| Compound | Symmetry | Case | Method | Remark | Result |
|---|---|---|---|---|---|
| La₄MgRu₉Rh₆As₄₈ | R3̄ | - | r²SCAN | - | cell volume per atom 19 Å³ per atom |
| NaBi₃O₈ | C2/m | - | HSE06 with spin-orbit coupling | - | offset of the lowest direct bandgap above the fundamental bandgap (HSE06 hybrid functional with spin–orbit interaction) 0.00 eV; decrease in the HSE06 bandgap on including SOC -0.04 eV |
| Ca₇Cd₂Se₃S₆ | P3̄m1 | - | r²SCAN+rVV10 | - | theoretical bandgap energy 1.6 eV |
| BiP₇ | P2₁3 | - | HSE06 | - | theoretical bandgap energy 2.1 eV |
| Ca₃Sc₂Ge₃O₁₂ garnet | - | - | HSE06 | - | theoretical smallest valence-to-conduction band separation at the same k-point 5.54 eV |
| CaGeAs | P21/m | - | r²SCAN+rVV10 | - | crystal density 4.27 g/cc; cohesive energy Ec 3.87 eV/atom; total DOS at the Fermi energy 0.29 per eV per atom |
| NaTl₄In₅Se₁₀ | R3̄m | - | r²SCAN+rVV10 | - | cell volume per atom 26 Å³ per atom |
| La2ZnGeO2 | P63/mmc | - | HSE06 | - | theoretical smallest valence-to-conduction band separation at the same k-point 0.68 eV |
| SrY2Te4 | P2/m | - | r²SCAN+rVV10 | - | modulus of rigidity 22 GPa; E 55 GPa |
| K2Sc6Te9 | P63/mcm | - | r²SCAN+rVV10 | - | theoretical bandgap energy 0.0 eV |
| HgZnIn₂Ga₂Sn₂As₂P₆ | P1 | - | r²SCAN+rVV10 | - | crystal density 5.26 g/cc; energy relative to competing phases 27 meV atom⁻¹; cohesive energy Ec 3.27 eV/atom |
| Bi2Sb2TeSe5 | P2/m | (001) surface | r²SCAN+rVV10 | - | surface energy per unit area 0.1 J/m2 |
| SrMgCdP₂(201) | P2₁/m | - | GGA-PBEsol | - | surface energy per unit area 0.6 J/m2 |
| Ba₄As₂Te | I4̄2d | - | r²SCANh | - | magnetization M 0.0 μ_B/atom |
| Tl₂CuAsO₄ | P2₁ | H interstitial defect (Hᵢ) | the study of a defect in HSE06 (on r²SCAN's structures) | - | HSE06 acceptor ionisation energy of the defect, measured from the top of the valence band 2.45 eV; HSE06 energy separation between the deepest defect level and the nearest band edge 0.42 eV; EC − ED of interstitial hydrogen (HSE06) 0.42 eV |
| CuFe₂Mo₃O₁₂ | P1̄ | - | r²SCAN+U | - | cell volume per atom 16 Å³ per atom |
| Ti₂₁Mo₇N₃₀ | P3̄1m | - | r²SCAN | - | crystal density 6.15 g/cc; energy relative to competing phases 61 meV atom⁻¹; cohesive energy Ec 6.37 eV/atom; total DOS at the Fermi energy 0.43 per eV per atom |
| Cs6InGaNb8W8O48 | P1 | - | r²SCAN+U | - | B0 99 GPa |
| SiOS₃ | P3₁ | - | r²SCAN | - | theoretical bandgap energy 2.9 eV |
| Dy₈Si₈O₂₇ | P2/m | - | derived from HSE06, and from the study of self-trapping (r²SCAN, with the carrier's self-interaction removed), with any spin-orbit correction | 4f levels left out | theoretical separation of the self-trapped hole level from the CBM (any SOC correction included in the gap) 2.18 eV |
| B₂AsP(103) | P4̄m2 | - | r²SCAN+rVV10 | may be polar | surface energy per unit area 2.1 J/m2 |
| Cu₁₆Ta₃Nb₁₂WO₄₈ | P2 | - | r²SCAN | - | cell volume per atom 14 Å³ per atom |
| ordered ZnTe₀.₂₅S₀.₇₅ | R3m | - | HSE06 | - | theoretical smallest valence-to-conduction band separation at the same k-point 1.20 eV; theoretical band gap including spin-orbit coupling 0.88 eV |
| alpha-TiAu | - | - | r²SCAN | - | magnetization M 0.0 μ_B/atom |